First-principles data

When the reaction Si-H + HF → Si-F + H2 of one molecule with one Si-H bond in a-Si:H (10% H, H₁₂Si₁₀₈ cell) (for the bond with the lowest-energy transition state found) is calculated with r²SCAN on r²SCAN+rVV10 geometries (remark: barely checked against measurements; a learned potential made the glass; probably about 0.2 eV too low, to judge by coupled cluster on molecules), the activation barrier ΔE‡ referenced to the molecule's most stable precursor state at the bond is 1.32 eV.
We ran optB88-vdW//r²SCAN+rVV10 on the reaction MeSH → CH3S* + H* (by C-H scission; MeSH = methanethiol) on bare W(110) slab (simulation cell cross-section 1.13 nm²) (remark: r2SCAN+rVV10 missed its lab check on barriers) and found that its reaction barrier from the adsorbed state is 0.83 eV and its apparent activation energy relative to the separated reactants is -0.72 eV.
When the reaction Si (adatom) + Ge (top layer) → Si (top layer) + Ge (adatom) (an adatom's exchange into the top layer) on clean Ge(001)-(2×1) (periodic surface cell, 2.56 nm²) is calculated with HSE06-D3(BJ)//r²SCAN+rVV10 (remark: not checked against measurements), the barrier height is 0.61 eV and the reverse activation energy is 0.75 eV.
We ran r²SCAN+rVV10 on the etch step (*Si)2SiF2 + HCl(g) → (*Si)SiClF2 + *SiH (HCl breaking the Si-Si back bond; once the site has reacted with 1 F2) on (2×1) Si(100) with one fluorine atom chemisorbed on each atom of the surface dimers (supercell cross-section 1.18 nm²) (remark: this method missed its lab check on barriers) and found that its activation energy E_a with respect to the adsorbed reactant state is 1.68 eV, its E_TS (relative to separated reactants) is 1.46 eV, its reverse activation energy is 2.27 eV and its overall reaction barrier, taken as the greatest climb from any state to one after it is 1.68 eV.
We ran r²SCAN+rVV10 on the etch step (*CH2)SiF2(CH3) + H2O(g) → *CH3 + SiF2(CH3)(OH)(g) (H2O breaking the last Si-C back bond) on α-cristobalite SiO₂ cut along the (101) plane and hydroxylated to 4.9 Q³ Si–OH groups per nm² (supercell cross-section 1.63 nm²) (remark: this method missed its lab check on barriers) and found that its activation energy E_a with respect to the adsorbed reactant state is 2.21 eV, its E_TS (relative to separated reactants) is 1.51 eV and its reverse activation energy relative to the adsorbed products is 2.68 eV.
We ran rev-vdW-DF2//r²SCAN+rVV10 on the reaction BH3 → BH2* + H* (dissociative adsorption) on bare Mo(110) (1.12 nm² cell) (remark: r2SCAN+rVV10 missed its lab check on barriers) and found that its energy barrier measured from the adsorbed state is 0.39 eV, its TS energy vs. separated reactants is -2.58 eV and its reverse activation energy is 0.31 eV.
When the reaction Si-N + NH3 → Si-NH2 + H-N of one molecule with one Si-N bond in amorphous Si2N2O (mean over 3 typical bonds) is calculated with rev-vdW-DF2 on r²SCAN+rVV10 geometries (remark: barely checked against measurements; a learned potential made the glass; probably about 0.2 eV too low, to judge by coupled cluster on molecules; at some sites the attacked bond doesn't fully break; at some sites a higher saddle may lie on the way; at some sites it includes the molecule's move from another atom, where it may react more easily), the activation barrier ΔE‡ referenced to the molecule's most stable precursor state at the bond is 1.89 eV.
We ran r²SCAN+rVV10 on the reaction SiH4(g) → SiH3* + H* (dissociative adsorption; SiH3 goes to the N atom and H to the Ga atom) at two top atoms that surface each other across a trough (bare Ga and bare N) on clean (10-10) face of GaN (periodic surface cell, 1.32 nm²) (remark: this method missed its lab check on barriers; no saddle was found; the barrier from the intact adsorbed state is unknown) and found that its forward barrier from the beginning of the reaction path is 0.00 eV.